crystal  symmetry  system  functional  remark  result
Ru(0001)-p(2×2)-O (θ = 1/4, hcp sites)  -  F atom (bonded to Mo; one of 3 alike) of intact adsorbed MoF6, surface coverage 0.99 nm⁻²  RPBE ΔSCF on r2SCAN+rVV10 geometries  not checked against measurements; partly dissociated, with a bond stretched by over 18%  F 1s BE shift (after adding the work function of the surface without adsorbates, reference: F attached to Mo in MoF6 vapor) -4.59 eV
tetragonal Al3Ti  I4/mmm, tetragonal  In diffusing by the vacancy mechanism, occupying the Al lattice site, associated with a missing Al atom  RPBE on r2SCAN geometries  not checked against measurements; an upper bound; activation energies built on it missed their lab check  migration barrier within the (001) plane 0.82 eV; upper limit on the migration energy for diffusion in all three dimensions 1.29 eV; peak energy of the highest impurity–vacancy exchange step, measured from the most strongly bound impurity–vacancy pair 0.60 eV